Calculations on the wet-etch step in which aqueous HF₂⁻ breaks the Ge-Si bond of the SiGe cluster model Ge(SiH₃)(OH)₂-SiH₃ (associative pathway, 6 additional explicit waters, etchant concentration 1 mol/L) with ωB97M-V/SMD//B3LYP-D4 (remark: this method missed its lab check; no saddle was found, so a constrained structure stands in for it) yield an electronic energy of the first transition state (Ge-F bond formation) relative to the separated reactants of 8.9 kJ mol⁻¹.
With ωB97M-V/SMD//B3LYP-D4, we obtain for the aqueous cleavage of the Si-O bond of Si((CH2)3NH2)(OH)2-OSiH3 (a cluster model of a low-k film or a silane's monolayer) by acid hydrolysis with H3O⁺ (associative pathway, 3 additional explicit waters, etchant concentration 1 mol/L) (remark: this method missed its lab check; a structure keeps a stray imaginary mode) an electronic energy of the first transition state (Si-O bond formation) relative to the separated reactants of -57.2 kJ mol⁻¹.